DFT results

1. CaYAl₂Si₂ [C2/m]: GGA-PBEsol DOS within ~0.4 eV of EF 0.399 states/eV per atom, G_VRH 51.97 GPa, E_VRH 125.5 GPa, Poisson's ratio νH in the Hill approximation 0.208, polycrystalline P-wave velocity 6.612 km/s, transverse elastic wave velocity in the polycrystal 4.016 km/s